{"formula": "Ru2IrGa3", "sg": "P4/mmm", "xc": "r2SCAN meta-GGA", "mean Bader charge on ruthenium atoms [e]": -0.58, "mean Bader charge on iridium atoms [e]": -0.90, "mean Bader charge on gallium atoms [e]": 0.68}
{"formula": "MgZnTeSe", "sg": "R3m", "xc": "r2SCAN+rVV10", "mean Bader charge on magnesium atoms [e]": 1.64, "mean Bader charge on zinc atoms [e]": 0.65, "mean Bader charge on tellurium atoms [e]": -0.85, "mean Bader charge on selenium atoms [e]": -1.44}